Crystal & System & Functional & Remark & Shift in adsorption energy vs. the clean surface (positive if weaker) [eV] \\
\hline
Ir(MeCp)(chd) adsorbed on Ir(211) precovered with 7.7 NH per nm² & 1.82 nm² cell, chd: 1,3-cyclohexadiene & optB88-vdW//rev-vdW-DF2 & the same calculation in rev-vdW-DF2 missed its lab check on clean surfaces; an adsorbate's ring lies on the surface, and has nearly left its metal; an adsorbed state may be short-lived; it binds differently on the clean surface & 2.95 \\